low-density a-InGaZnO<sub>4</sub> model with ρ = 4.75 g·cm⁻³, In atom (bonded to 5 O; 3.10 Å from the defect) at interstitial H (charge -1; as H on metal; nearest metals Zn at 1.6 Å, In at 2.5 Å, Zn at 2.7 Å, Zn at 3.0 Å and In at 3.1 Å) by r2SCAN (remark: not checked against measurements; a learned potential made the glass; usually not the lowest form at this charge; includes a lasting rearrangement of the glass; without the cell's charged background, about 0.2 eV higher per unit of positive charge; with the core hole its sign may differ) → initial-state In 1s core-level shift (CLS) from the mean In binding energy in the defect-free film 0.28 eV, initial-state In 1s core-level binding energy shift relative to the same atom in the defect-free structure 0.10 eV